Calculated properties

With r2SCAN meta-GGA, we obtain for AuZnSn2 (R3m, No. 160) a principal EFG component Vzz at the Zn site of 5.29 ×10²¹ V/m², a Zn quadrupolar asymmetry parameter ηQ of 0.01, a magnitude of the Zn quadrupole coupling constant of 15.6 MHz and a highest NQR transition frequency for Zn of 4.68 MHz.
Calculations on NaAlH3BP2O10 (C2/c) with r2SCAN meta-GGA yield a bulk modulus K of 74 GPa.
With HSE06 hybrid DFT, we obtain for Li2NpHfO6 (P21/c, No. 14) a calculated direct band gap of 3.95 eV.
With r2SCAN meta-GGA, we obtain for CaNi4Al8 (I4/mmm, No. 139) a Ni–Al nearest-neighbor distance of 2.49 Å and a Ca–Al nearest-neighbor distance of 2.94 Å.
With r2SCAN meta-GGA, we obtain for Cs2KRh(CN)6 (P21/c) a bulk modulus K of 16 GPa.
With HSE06 hybrid DFT, we obtain for ordered Ge0.5Si0.5O2 (P3121, No. 152) a calculated direct band gap of 6.61 eV and a calculated band gap with SOC of 6.51 eV.
Calculations on BaMg3Pt2 (C2/m, No. 12) with r2SCAN meta-GGA yield an elastic stiffness constant C44 of 31.7 GPa, an elastic stiffness constant C55 of 18.0 GPa, an elastic stiffness constant C66 of 27.1 GPa, an elastic stiffness constant C15 of -1.0 GPa, an elastic stiffness constant C25 of 0.0 GPa and an elastic stiffness constant C35 of -0.6 GPa.
With r2SCAN+U+rVV10, we obtain for Cs2MoBr2Cl4 (I4/mmm) an energy above hull (E_hull) of 0.0 meV per atom and a mass density of 3.93 g cm⁻³.
With r2SCAN meta-GGA, we obtain for Y4Si7 (C2/m, No. 12) a shear modulus G of 38.1 GPa, an E of 98.8 GPa, a Poisson ratio of 0.30, a mass density of 4.15 g cm⁻³, an inverse volume compressibility of 80.4 GPa and an A^U of 0.62.
Calculations on NaGaP2Se6 (P-31c, No. 163) with r2SCAN+rVV10 yield a calculated direct band gap of 1.53 eV.
With r2SCAN meta-GGA, we obtain for Pd8CuBi2 (C2/m, No. 12) an average QTAIM atomic volume of Pd of 16.4 Å^3, an average QTAIM atomic volume of Cu of 12.0 Å^3 and an average QTAIM atomic volume of Bi of 18.4 Å^3.
With r2SCAN+rVV10 shifted to the HSE06 gap, we obtain for CdAsSe2Cl (C2/m) a 589 nm refractive index for polarization 34° off the c-axis of 2.77, a real part of the refractive index at 589 nm with the electric field 31° off the a axis of 3.89 and a RI at 589 nm (along b) of 4.24.
With r2SCAN meta-GGA, we obtain for YIrPdSi2 (I-4m2) a Re(ε) at 633 nm of -4.3 and an imaginary part of the dielectric constant at a wavelength of 633 nm of 16.
With r2SCAN+rVV10, we obtain for CsGaAl2I8 (R-3) a formation energy from the elements of -0.89 eV per atom.
With r2SCAN+rVV10, we obtain for Ti3Sn5S12 (Pm, No. 6) an occupied S 3p band centre relative to the VBM of -3.00 eV.
Calculations on PtSnO4 (C2/m, No. 12) with r2SCAN+rVV10 yield a 5d orbital population per Pt atom (occupied states) of 7.6, an occupied Pt 5d band centre relative to the VBM of -3.36 eV, a 5s orbital population per Sn atom (occupied states) of 0.7, an occupied Sn 5s band centre relative to the VBM of -6.54 eV, a 5p orbital population per Sn atom (occupied states) of 0.8 and an occupied Sn 5p band centre relative to the VBM of -4.62 eV.
With r2SCAN meta-GGA, we obtain for ZrFe4B4 (P42/nmc, No. 137) a colour parameter L* of 78, a redness (a*) of -1, a color parameter b* of 4 and a metric chroma C*ab of 4.
Calculations on Y6SnP2Se3 (C2/m, No. 12) with r2SCAN meta-GGA yield a spectral position of the reflectivity minimum of 480 nm and a dip reflectivity R_dip of 27 %.
With r2SCAN + SOC, we obtain for RbPb2LaCl8 (Pmmm) a spin splitting ΔEVB of 0.00 meV, a VB spin-splitting coefficient α of 0.00 eV Å, a SOC-induced conduction-band spin splitting of 0.00 meV and a conduction-band spin-splitting coefficient α of 0.00 eV Å.
With r2SCAN meta-GGA, we obtain for K2Re3S6 (C2/c, No. 15) a calculated direct band gap of 1.69 eV and a calculated band gap with SOC of 1.64 eV.
With r2SCAN meta-GGA, we obtain for V12RhGe3 (Pmmm, No. 47) a 4p orbital population per Ge atom (occupied states) of 3.3 and an occupied Ge 4p band centre relative to EF of -3.76 eV.
Calculations on TlRuV2O8 (C2/m, No. 12) with r2SCAN meta-GGA yield a splitting between the top valence band and the next same-spin band of 0.11 eV.
With r2SCAN meta-GGA, we obtain for YNiAs2 (P4/nmm, No. 129) a spectral position of the reflectivity minimum of 440 nm and a dip reflectivity R_dip of 43 %.
With r2SCAN+rVV10, we obtain for La6SbS4 (Cmcm, No. 63) a N(EF) of 0.68 per eV per atom.